First-principles data

r²SCAN+D3(BJ)-ATM predicts that Al4B4N4As3P (P-6m2, hexagonal) (+1.5% isotropic strain within the (0001) plane) has a lowest optical phonon frequency at Γ (imaginary shown as negative) of 53.76 cm^-1.

DFT (PBE) gives ZnSnSi2O7 (C2, monoclinic) a lowest optical phonon frequency at Γ (imaginary shown as negative) of 21.57 cm^-1.

PET-MAD-S 1.6 (machine-learned potential) gives WMoS6 (P4mm, tetragonal) (remark: doubtful: it relaxed to a cell whose proportions differ from the given one's by over 8%) a lowest optical phonon frequency at Γ (imaginary shown as negative) of -63.35 cm^-1.

PET-OMat-S (machine-learned potential) gives Y3Sc2InN6 (Cm, monoclinic) a lowest optical phonon frequency at Γ (imaginary shown as negative) of 103.3 cm^-1.

DFT (PBEsol) predicts that α-B (R-3m) (-0.8% biaxial strain in the (10-10) plane) has a lowest optical phonon frequency at Γ (imaginary shown as negative) of 488.7 cm^-1, a relative permittivity εr (electronic contribution, averaged over directions) of 9.543 and a direction-averaged n(0) of 3.089. In the lab, unstrained B (beta-rhombohedral, R-3m) shows an electronic permittivity of 8.4 (polycrystal, short-wavelength side of the 21 um absorption band). In the lab, unstrained B (β-rhombohedral, R-3m) shows a refractive index of 3.3 (at 500 nm).

SevenNet-l3i5+D3(BJ) (machine-learned potential) gives tetradymite-type Sb2SeTe2 (+2% biaxial strain parallel to (0001), zero out-of-plane strain) a lowest optical phonon frequency at Γ (imaginary shown as negative) of 39.96 cm^-1.

DFT (PBEsol) predicts that Be2CrCo (Fm-3m, cubic) has a lowest optical phonon frequency at Γ (imaginary shown as negative) of 231.6 cm^-1.

SevenNet-0 (machine-learned potential) gives BaLuO2I (Cmcm) (on the lattice of BaBiO2I) a lowest optical phonon frequency at Γ (imaginary shown as negative) of 17.80 cm^-1.

SevenNet-0 (machine-learned potential) predicts that La2Pd2GaAs (Imm2) has a lowest optical phonon frequency at Γ (imaginary shown as negative) of 33.21 cm^-1.

SevenNet-0 (machine-learned potential) predicts that fluorite CdF2 (at the lattice parameters of CaF2) has a lowest optical phonon frequency at Γ (imaginary shown as negative) of 173.1 cm^-1.

DFT (PBE) predicts that a 2D slab of GeSe has a lowest optical phonon frequency at Γ (imaginary shown as negative) of 73.79 cm^-1.

PET-OMat-S (machine-learned potential) predicts that TiNb3C2N2 (R3m) has a lowest optical phonon frequency at Γ (imaginary shown as negative) of 97.09 cm^-1.